[RPBE] (001)-oriented Ca5Pd2Sb surface (No. 140): adsorption energy of whole H2S in RPBE = -0.37 eV